Computed values

At the Boltzmann equation in r2SCAN, with Se's mass set to 32.1 level, stannite CuZn2GaSe4 (temperature: 300, mass of: Se, mass: 32.1) shows an average lattice thermal conductivity at 300 K (BTE, r2SCAN) with the atomic mass of one element changed of 14.40 W/mK, a phonon thermal conductivity κph in the highest-κ direction at 300 K, from the Boltzmann equation with r2SCAN and a modified mass for one element of 15.02 W/mK, a lattice thermal conductivity along the least conductive direction at 300 K (BTE, r2SCAN, one element's atomic mass modified) of 14.09 W/mK, a κL,max/κL,min at 300 K (r²SCAN, BTE, mass of one element modified) of 1.07, an isotopically pure average lattice thermal conductivity at 300 K (r2SCAN, BTE, one element's mass changed) of 14.73 W/mK and a r²SCAN BTE mode-averaged phonon linewidth normalized by frequency at 300 K with mass substitution on one element of 1.69 %.

At the Boltzmann equation in r2SCAN, with Cu's mass set to 6.9 level, CuAlTe2 in I-42d (temperature: 300, mass of: Cu, mass: 6.9) shows an average lattice thermal conductivity at 300 K (BTE, r2SCAN) with the atomic mass of one element changed of 28.57 W/mK, a phonon thermal conductivity κph in the highest-κ direction at 300 K, from the Boltzmann equation with r2SCAN and a modified mass for one element of 28.69 W/mK, a lattice thermal conductivity along the least conductive direction at 300 K (BTE, r2SCAN, one element's atomic mass modified) of 28.34 W/mK, a κL,max/κL,min at 300 K (r²SCAN, BTE, mass of one element modified) of 1.01, an isotopically pure average lattice thermal conductivity at 300 K (r2SCAN, BTE, one element's mass changed) of 30.94 W/mK and a r²SCAN BTE mode-averaged phonon linewidth normalized by frequency at 300 K with mass substitution on one element of 1.14 %.

According to Boltzmann equation in r2SCAN+rVV10, with Sr's mass set to 40.1, Sr2In2SeS4 in P-3m1 (temperature: 300, mass of: Sr, mass: 40.1) has an average lattice thermal conductivity at 300 K (BTE, r2SCAN) with the atomic mass of one element changed of 5.28 W/mK, a phonon thermal conductivity κph in the highest-κ direction at 300 K, from the Boltzmann equation with r2SCAN and a modified mass for one element of 6.88 W/mK, a lattice thermal conductivity along the least conductive direction at 300 K (BTE, r2SCAN, one element's atomic mass modified) of 2.09 W/mK, a κL,max/κL,min at 300 K (r²SCAN, BTE, mass of one element modified) of 3.30, an isotopically pure average lattice thermal conductivity at 300 K (r2SCAN, BTE, one element's mass changed) of 5.32 W/mK and a r²SCAN BTE mode-averaged phonon linewidth normalized by frequency at 300 K with mass substitution on one element of 1.77 %.

According to Boltzmann equation in r2SCAN+rVV10, with S's mass set to 79, Ga2Te2S in Cc (temperature: 300, mass of: S, mass: 79.0) has an average lattice thermal conductivity at 300 K (BTE, r2SCAN) with the atomic mass of one element changed of 4.20 W/mK, a phonon thermal conductivity κph in the highest-κ direction at 300 K, from the Boltzmann equation with r2SCAN and a modified mass for one element of 5.28 W/mK, a lattice thermal conductivity along the least conductive direction at 300 K (BTE, r2SCAN, one element's atomic mass modified) of 3.40 W/mK, a κL,max/κL,min at 300 K (r²SCAN, BTE, mass of one element modified) of 1.55, an isotopically pure average lattice thermal conductivity at 300 K (r2SCAN, BTE, one element's mass changed) of 4.25 W/mK and a r²SCAN BTE mode-averaged phonon linewidth normalized by frequency at 300 K with mass substitution on one element of 1.25 %.

According to Boltzmann equation in r2SCAN, with Zn's mass set to 28, ZnBeSi2N4 in Pc (temperature: 300, grain: 50, mass of: Zn, mass: 28.0) has an average lattice thermal conductivity at 300 K (BTE, r2SCAN) with the atomic mass of one element changed of 55.42 W/mK, a phonon thermal conductivity κph in the highest-κ direction at 300 K, from the Boltzmann equation with r2SCAN and a modified mass for one element of 64.21 W/mK, a lattice thermal conductivity along the least conductive direction at 300 K (BTE, r2SCAN, one element's atomic mass modified) of 48.78 W/mK, a κL,max/κL,min at 300 K (r²SCAN, BTE, mass of one element modified) of 1.32, an isotopically pure average lattice thermal conductivity at 300 K (r2SCAN, BTE, one element's mass changed) of 56.91 W/mK and a r²SCAN BTE mode-averaged phonon linewidth normalized by frequency at 300 K with mass substitution on one element of 0.41 %.

According to Boltzmann equation in r2SCAN, with Th's mass set to 91.2, K2ThS3 in C2/m (temperature: 300, mass of: Th, mass: 91.2) has an average lattice thermal conductivity at 300 K (BTE, r2SCAN) with the atomic mass of one element changed of 2.21 W/mK, a phonon thermal conductivity κph in the highest-κ direction at 300 K, from the Boltzmann equation with r2SCAN and a modified mass for one element of 2.73 W/mK, a lattice thermal conductivity along the least conductive direction at 300 K (BTE, r2SCAN, one element's atomic mass modified) of 1.69 W/mK, a κL,max/κL,min at 300 K (r²SCAN, BTE, mass of one element modified) of 1.62, an isotopically pure average lattice thermal conductivity at 300 K (r2SCAN, BTE, one element's mass changed) of 2.22 W/mK and a r²SCAN BTE mode-averaged phonon linewidth normalized by frequency at 300 K with mass substitution on one element of 1.90 %.

According to Boltzmann equation in r2SCAN+rVV10, with S's mass set to 79, TaNbW2S8 in Pmm2 (temperature: 300, mass of: S, mass: 79.0) (remark: without scattering by electrons; metallic, and in good metals electrons carry most of the heat; the lattice part leaves out scattering by electrons, so may be too high) has an average lattice thermal conductivity at 300 K (BTE, r2SCAN) with the atomic mass of one element changed of 25.53 W/mK, a phonon thermal conductivity κph in the highest-κ direction at 300 K, from the Boltzmann equation with r2SCAN and a modified mass for one element of 39.17 W/mK, a lattice thermal conductivity along the least conductive direction at 300 K (BTE, r2SCAN, one element's atomic mass modified) of 1.82 W/mK, a κL,max/κL,min at 300 K (r²SCAN, BTE, mass of one element modified) of 21.56, an isotopically pure average lattice thermal conductivity at 300 K (r2SCAN, BTE, one element's mass changed) of 25.90 W/mK and a κph,a (300 K, r2SCAN BTE, modified mass for one atomic species) of 39.17 W/mK.

At the Boltzmann equation in r2SCAN+rVV10, with La's mass set to 209 level, LaY3S6 in P21/m (temperature: 300, mass of: La, mass: 209.0) shows an average lattice thermal conductivity at 300 K (BTE, r2SCAN) with the atomic mass of one element changed of 3.45 W/mK, a phonon thermal conductivity κph in the highest-κ direction at 300 K, from the Boltzmann equation with r2SCAN and a modified mass for one element of 4.69 W/mK, a lattice thermal conductivity along the least conductive direction at 300 K (BTE, r2SCAN, one element's atomic mass modified) of 2.41 W/mK, a κL,max/κL,min at 300 K (r²SCAN, BTE, mass of one element modified) of 1.95, an isotopically pure average lattice thermal conductivity at 300 K (r2SCAN, BTE, one element's mass changed) of 3.45 W/mK and a r²SCAN BTE mode-averaged phonon linewidth normalized by frequency at 300 K with mass substitution on one element of 1.41 %.

According to Boltzmann equation in r2SCAN+rVV10, with S's mass set to 79, orthorhombic PdS2 in Pbca (temperature: 300, mass of: S, mass: 79.0) has an average lattice thermal conductivity at 300 K (BTE, r2SCAN) with the atomic mass of one element changed of 16.36 W/mK, a phonon thermal conductivity κph in the highest-κ direction at 300 K, from the Boltzmann equation with r2SCAN and a modified mass for one element of 26.09 W/mK, a lattice thermal conductivity along the least conductive direction at 300 K (BTE, r2SCAN, one element's atomic mass modified) of 1.70 W/mK, a κL,max/κL,min at 300 K (r²SCAN, BTE, mass of one element modified) of 15.35, an isotopically pure average lattice thermal conductivity at 300 K (r2SCAN, BTE, one element's mass changed) of 16.76 W/mK and a r²SCAN BTE mode-averaged phonon linewidth normalized by frequency at 300 K with mass substitution on one element of 0.64 %.

According to Boltzmann equation in r2SCAN, with Sr's mass set to 40.1, Sr2CuCoN2 in Pmmm (temperature: 300, mass of: Sr, mass: 40.1) (remark: without scattering by electrons or spins) has an average lattice thermal conductivity at 300 K (BTE, r2SCAN) with the atomic mass of one element changed of 22.02 W/mK, a phonon thermal conductivity κph in the highest-κ direction at 300 K, from the Boltzmann equation with r2SCAN and a modified mass for one element of 35.17 W/mK, a lattice thermal conductivity along the least conductive direction at 300 K (BTE, r2SCAN, one element's atomic mass modified) of 5.94 W/mK, a κL,max/κL,min at 300 K (r²SCAN, BTE, mass of one element modified) of 5.92, an isotopically pure average lattice thermal conductivity at 300 K (r2SCAN, BTE, one element's mass changed) of 22.41 W/mK and a κph,a (300 K, r2SCAN BTE, modified mass for one atomic species) of 35.17 W/mK.

According to Boltzmann equation in r2SCAN, with Ge's mass set to 28.1, Li2GeS3 in Cmc21 (temperature: 300, mass of: Ge, mass: 28.1) has an average lattice thermal conductivity at 300 K (BTE, r2SCAN) with the atomic mass of one element changed of 6.74 W/mK, a phonon thermal conductivity κph in the highest-κ direction at 300 K, from the Boltzmann equation with r2SCAN and a modified mass for one element of 7.92 W/mK, a lattice thermal conductivity along the least conductive direction at 300 K (BTE, r2SCAN, one element's atomic mass modified) of 5.78 W/mK, a κL,max/κL,min at 300 K (r²SCAN, BTE, mass of one element modified) of 1.37, an isotopically pure average lattice thermal conductivity at 300 K (r2SCAN, BTE, one element's mass changed) of 6.83 W/mK and a r²SCAN BTE mode-averaged phonon linewidth normalized by frequency at 300 K with mass substitution on one element of 1.50 %.

According to Boltzmann equation in r2SCAN, with S's mass set to 121.8, CdGaSbS in R3m (temperature: 300, mass of: S, mass: 121.8) has an average lattice thermal conductivity at 300 K (BTE, r2SCAN) with the atomic mass of one element changed of 7.97 W/mK, a phonon thermal conductivity κph in the highest-κ direction at 300 K, from the Boltzmann equation with r2SCAN and a modified mass for one element of 8.36 W/mK, a lattice thermal conductivity along the least conductive direction at 300 K (BTE, r2SCAN, one element's atomic mass modified) of 7.17 W/mK, a κL,max/κL,min at 300 K (r²SCAN, BTE, mass of one element modified) of 1.17, an isotopically pure average lattice thermal conductivity at 300 K (r2SCAN, BTE, one element's mass changed) of 8.10 W/mK and a r²SCAN BTE mode-averaged phonon linewidth normalized by frequency at 300 K with mass substitution on one element of 1.02 %.